We ran DFT-PBE on the chromium manganese boride CrMnB<sub>8</sub> in C2/m and found that its mean atomic volume is 7 Å3/atom.